Calculated properties

- rhombohedral CGe2Si7 in R3m, No. 160: PBEsol calculated energy band gap 0.00 eV
- In5N2PAs2 in Imm2: N12 electronic density of states near the Fermi level (within about 0.4 eV) 0.047 states/eV per atom